Si₂Ti (Cmcm, #63), C49 phase (a < c < b setting), uniaxial tensile stress along [001], all other stress components relaxed by r2SCAN meta-GGA => small-strain Young's modulus 283 GPa
Cu3Sn (Pmmn), D0a structure, axes b < c < a, in tension along [001], other stresses relaxed by r2SCAN meta-GGA => small-strain Young's modulus 90 GPa
GaSb (F4̄3m, #216), [111] compression with full transverse and shear relaxation by r2SCAN meta-GGA => small-strain Young's modulus 102 GPa
AsB (F4̄3m, #216), under uniaxial tension along [210], all other stress components relaxed by r2SCAN meta-GGA => small-strain Young's modulus 296 GPa